{"compound": "direct dissociation of CN* to adsorbed C and adsorbed N over Mo(111)", "method": "optB88-vdW//rev-vdW-DF2", "remark": "not checked against measurements", "ΔE of reaction with adsorbates at infinite separation [eV]": -0.20}
{"compound": "reaction NiCp(NO)* → Ni(NO)* + (Cp)* on Ni/Si-terminated NiSi(111)", "method": "RPBE//rev-vdW-DF2", "remark": "this method puts whole depositions too far uphill", "ΔE of reaction with adsorbates at infinite separation [eV]": -0.55}
{"compound": "reaction Ru(EtCp)2* → Ru(EtCp)* + (EtCp)* on Ru(10-11)", "method": "r²SCAN+rVV10//rev-vdW-DF2", "remark": "this method puts whole depositions too far uphill", "ΔE of reaction with adsorbates at infinite separation [eV]": -3.20}
{"compound": "Si0.5Ge0.5(100), with OH on each dimer's Si and H on its Ge, on alternate sides of the row", "system": "reaction O-H* + Hf(NMe2)4 → O-Hf(NMe2)3* + HNMe2 (first ligand exchange), 1.22 nm² cell", "method": "RPBE//r²SCAN+rVV10", "remark": "not checked against measurements; one random arrangement of the alloy", "reaction energy ΔE, separated reactants → separated products [eV]": -0.77, "energy change from separated reactants to products still adsorbed on the surface [eV]": -0.56, "E_des (product) [eV]": -0.21}
{"compound": "BHCl(a) → BCl(a) + H(a) on the W(110) facet", "method": "rev-vdW-DF2", "remark": "not checked against measurements", "ΔE of reaction with adsorbates at infinite separation [eV]": -0.22}
{"compound": "amorphous SiO2 with 4.1 OH per 100 Å² of surface", "system": "reaction HCOOH → O2CH* + H* (by O-H scission, opening one of the surface's Si-O bonds), cell footprint 1.45 nm²", "method": "optB88-vdW//r²SCAN+rVV10", "remark": "not checked against measurements; one patch of a glass that a learned potential made; the slab has a lower form", "annealed-surface reaction energy, separated reactants to adsorbed products [eV]": -1.08}
{"compound": "CH3NC(CH2)NCH3(a) → CH3NCNCH3(a) + CH2(a) at the Si-terminated CoSi2(111) surface", "method": "RPBE//rev-vdW-DF2", "remark": "not checked against measurements", "ΔE of reaction with adsorbates at infinite separation [eV]": -0.19}
{"compound": "SiH2F2_ad → SiHF2_ad + H_ad on IrSi (011) (Si-terminated, axes b < a < c)", "method": "rev-vdW-DF2", "remark": "not checked against measurements", "ΔE of reaction with adsorbates at infinite separation [eV]": -1.60}
{"compound": "CH2CH(ads) → CH2(ads) + CH(ads) on TiSi(210) (Si termination, cell axes b < c < a)", "method": "optB88-vdW//rev-vdW-DF2", "remark": "not checked against measurements", "ΔE of reaction with adsorbates at infinite separation [eV]": 0.15}
{"compound": "HCOOH(a) → HCOO(a) + H(a) on the Ir(111) surface with a preadsorbed fluorine density of 11.6 atoms/nm²", "system": "1.03 nm² of surface per periodic cell", "method": "rev-vdW-DF2", "remark": "not checked against measurements", "ΔE of reaction with adsorbates at infinite separation [eV]": -0.12}
{"compound": "amorphous MoO3, OH coverage 4.1 nm⁻² (native MoOx model)", "system": "reaction Ru(tmm)(CO)3 → Ru(tmm)(CO)2* + CO (Ru(tmm)(CO)3 = tricarbonyl(trimethylenemethane)ruthenium), cell footprint 1.46 nm²", "method": "HSE06-D3(BJ)//r²SCAN+rVV10", "remark": "not checked against measurements; its electronic state is in doubt; may be too low, as electrons probably enter the slab's coarsely sampled conduction band; one patch of a glass that a learned potential made", "adsorbed-product state energy with respect to the isolated reactants [eV]": 0.95, "overall reaction energy, separated reactants to separated products [eV]": 1.12, "overall energy change from isolated reactants to isolated products (with annealing of the surface) [eV]": 1.06, "byproduct desorption energy, E_des [eV]": 0.17}
{"compound": "reaction Al(Me-amd)(CH3)2* → Al(Me-amd)(CH3)* + CH3* on Rh(111)", "system": "Me-amd: N,N'-dimethylacetamidinate", "method": "r²SCAN+rVV10//rev-vdW-DF2", "remark": "this method puts whole depositions too far uphill; the slab's lower magnetic state isn't used", "ΔE of reaction with adsorbates at infinite separation [eV]": -0.49}
{"compound": "reaction CH2C* → CHC* + H* on Si-terminated ZrSi2(021) (axes c < a < b)", "method": "r²SCAN+rVV10//rev-vdW-DF2", "remark": "not checked against measurements", "ΔE of reaction with adsorbates at infinite separation [eV]": -0.14}
{"compound": "surface dissociation step NHNH(ad) → 2 NH(ad) on HfN(100), Hf/N termination", "method": "optB88-vdW//rev-vdW-DF2", "remark": "not checked against measurements; the program warned about an electronic state", "ΔE of reaction with adsorbates at infinite separation [eV]": -0.64}
{"compound": "bare TiN(100) slab", "system": "reaction Hhfac → hfac* + H* (by O-H scission, with the H going to the surface's N; Hhfac = hexafluoroacetylacetone (enol)), cell footprint 1.16 nm²", "method": "optB88-vdW//r²SCAN+rVV10", "remark": "not checked against measurements", "adsorbed-product state energy with respect to the isolated reactants [eV]": -2.57}
{"compound": "CH2C* → CHC* + H* on Si/Ti-terminated Ti5Si3(0001)", "method": "RPBE//rev-vdW-DF2", "remark": "not checked against measurements; its magnetic state may differ from rev-vdW-DF2's; the program warned about an electronic state", "ΔE of reaction with adsorbates at infinite separation [eV]": -1.69}
{"compound": "bare amorphous InGaZnO4", "system": "etch step *Ga + *OH + HCl(g) → *Ga-Cl + H2O(g) (HCl turning OH into H2O, with its Cl going to Ga; once the site has reacted with 1 HCl), 1.16 nm² cell", "method": "ωB97M-V//r²SCAN+rVV10", "remark": "not checked against measurements; one patch of a glass that a learned potential made; other bonds change too", "minimum ΔE_rxn over the sites sampled (separated reactants → separated products) [eV]": -0.68}
{"compound": "PO(a) → O(a) + P(a) dissociation step on the Al/Ir-terminated IrAl(110) facet", "method": "r²SCAN+rVV10//rev-vdW-DF2", "remark": "not checked against measurements", "ΔE of reaction with adsorbates at infinite separation [eV]": -0.06}
{"compound": "surface step Mo(OH)(ads) → Mo(ads) + OH(ads) on tetragonal-phase MoSi2(112) with Si termination", "method": "optB88-vdW//rev-vdW-DF2", "remark": "this method puts whole depositions too far uphill", "ΔE of reaction with adsorbates at infinite separation [eV]": 0.16}
{"compound": "Si27C18O45H54 model of porous organosilicate glass (SiCOH) with two methyls for every three silicon atoms", "system": "reaction Si-O + H2O → Si-OH + H-O of one molecule with one Si-O bond, 3 typical bonds, averaged", "method": "rev-vdW-DF2 on r²SCAN+rVV10 geometries", "remark": "the same calculation in r2SCAN+rVV10 missed its lab check on reaction energies; the glass is a bond-switching model", "energy change on reaction, starting from the free gas and the gas-free glass (negative when favoured) [eV]": 0.05}
{"compound": "4H-SiC(0001) that is otherwise covered with H", "system": "reaction CH3* → CH2* + H* (decomposition of an adsorbed fragment; the group's H moves to a surface Si atom that is two bonds from its site) at two neighbouring top atoms (Si-CH3 and bare Si), cell cross-section 0.98 nm² parallel to the surface", "method": "ωB97M-V//r²SCAN+rVV10", "remark": "not checked against measurements", "Δ_rE [eV]": 0.49}
{"compound": "Si(100) 2×1 with both atoms of every dimer bearing one F", "system": "etch step H(g) → H (on its neighbour Si), with the surface's Si-Si parted (the first reaction of H• near the Si-Si back bond of (*Si)2(*SiF)SiF), simulation cell with a 1.18 nm² cross-section parallel to the surface", "method": "HSE06-D3(BJ)//r²SCAN+rVV10", "remark": "not checked against measurements", "ΔE_rxn (separated reactants → product) [eV]": -0.93}
{"compound": "clean Si(001)-(2×1) surface", "system": "reaction GeH4(g) → GeH3* + H* (dissociative adsorption; GeH3 goes to the Si atom and H to the As atom) at the two atoms of one dimer (bare Si and bare As), cell cross-section 2.36 nm² parallel to the surface", "method": "RPBE//r²SCAN+rVV10", "remark": "not checked against measurements; other bonds change too; the product isn't quite the equation's", "reaction energy ΔE, separated reactants → product [eV]": 0.59}
{"compound": "the reaction SiH2OC(CH3)(CHC(CH3)(O))* → acac* + SiH2* on Co(0001)", "system": "acac: acetylacetonate", "method": "r²SCAN+rVV10//rev-vdW-DF2", "remark": "not checked against measurements", "ΔE of reaction with adsorbates at infinite separation [eV]": 0.24}
{"compound": "Cu2O(100) with bridging OH at an areal density of 5.6/nm², standing in for copper's native oxide", "system": "reaction [C6H6N]* + HfCl4 → Cl* + [C6H6N]HfCl3 at a full inhibitor layer of aniline (bound by aniline + OH* → C6H6N* + H2O; 4.2 per nm²), cell footprint 1.43 nm²", "method": "HSE06-D3(BJ)//r²SCAN+rVV10", "remark": "not checked against measurements", "overall reaction energy, separated reactants to separated products [eV]": 0.49}
{"compound": "pristine Pt(111)", "system": "reaction MoCl5 → MoCl4* + Cl* at a full inhibitor layer of (dimethylamino)trimethylsilane (bound by SiMe3(NMe2) → SiC5H14N* + ½ H2; 1.8 per nm²), cell footprint 1.67 nm²", "method": "r²SCAN+rVV10", "remark": "not checked against measurements; the inhibitors move aside, over an unknown barrier", "adsorbed-product state energy with respect to the isolated reactants [eV]": -2.16}
{"compound": "reaction MoCp2(NH)* → MoCp2* + NH* on Mo/N-terminated β-Mo2N(001)", "method": "rev-vdW-DF2", "remark": "this method puts whole depositions too far uphill; the program warned about an electronic state", "ΔE of reaction with adsorbates at infinite separation [eV]": -0.44}
{"compound": "reaction Al(N(CH3)2)3* + TiCpCl3* → Al(N(CH3)2)3Cl* + TiCpCl2* on Al-terminated Al3Ti(110)", "method": "rev-vdW-DF2", "remark": "this method puts whole depositions too far uphill", "ΔE of reaction with adsorbates at infinite separation [eV]": -0.72}
{"compound": "the reaction Ta(NH2)I4* → Ta(NH)I4* + H* on N-terminated ε-TaN(10-11)", "method": "r²SCAN+rVV10//rev-vdW-DF2", "remark": "this method puts whole depositions too far uphill", "ΔE of reaction with adsorbates at infinite separation [eV]": -1.04}
{"compound": "PH(a) → H(a) + P(a) dissociation step on the Al/Ni-terminated NiAl(110) facet", "method": "rev-vdW-DF2", "remark": "not checked against measurements", "ΔE of reaction with adsorbates at infinite separation [eV]": -0.17}
{"compound": "splitting of chemisorbed SiHI3 into adsorbed SiHI2 and an iodine adatom on Si-terminated TaSi2(10-12)", "method": "optB88-vdW//rev-vdW-DF2", "remark": "not checked against measurements; the surface itself rearranges", "ΔE of reaction with adsorbates at infinite separation [eV]": -1.42}
{"compound": "amorphous TiO2 with 4.1 OH per 100 Å² of surface", "system": "reaction O-H* + Hf(NMe2)4 → O-Hf(NMe2)3* + HNMe2 (Hf(NMe2)4 = tetrakis(dimethylamido)hafnium), cell footprint 1.46 nm²", "method": "optB88-vdW//r²SCAN+rVV10", "remark": "not checked against measurements; one patch of a glass that a learned potential made", "adsorbed-product state energy with respect to the isolated reactants [eV]": -3.32, "overall reaction energy, separated reactants to separated products [eV]": -1.91, "byproduct desorption energy, E_des [eV]": 1.41}